{"formula": "thermal ALD of Ru on Ru(0001) from Ru(MeCp)2, then HI, then H2", "case": "doses: 10 Pa for 2 s then 100 Pa for 10 s then 100 Pa for 10 s, with 5 s purges", "xc": "a mean-field microkinetic model on optB88-vdW//rev-vdW-DF2 (worse than guessing on published processes)", "remark": "this model missed its lab check; the model has no sink for the precursor's carbon, so any that stays limits growth; no growth of Ru, with solid C favoured; that may be false, as this functional puts deposition too far uphill", "net Ru GPC at 100 °C [atoms/nm²]": 0.00, "net Ru GPC at 200 °C [atoms/nm²]": 0.00, "net Ru GPC at 300 °C [atoms/nm²]": 0.00, "net Ru GPC at 400 °C [atoms/nm²]": 0.14}
{"formula": "thermal ALD of RuSi on Ru/Si-terminated CsCl-type RuSi(110) from RuH2(PF3)4, then SiH4, then H2", "case": "doses: 10 Pa for 2 s then 100 Pa for 10 s then 100 Pa for 10 s, with 5 s purges", "xc": "a mean-field microkinetic model on rev-vdW-DF2 (worse than guessing on published processes)", "remark": "this model missed its lab check; growth from the precursor alone may be false; self-limited growth, off the film's composition; the precursor alone deposits more if its residues can form a compound; growth that counts as self-limited may still rise with the dose", "net Ru GPC at 300 °C [atoms/nm²]": 3.3, "net Si GPC at 300 °C [atoms/nm²]": 4.9, "net Ru GPC at 400 °C [atoms/nm²]": 4.5, "net Si GPC at 400 °C [atoms/nm²]": 6.8}